KRuO₃ (P2₁/c) (-0.5% isotropic strain within the (001) plane) was studied in hybrid DFT (HSE06), where its magnetic moment equals 0.20 μB/atom.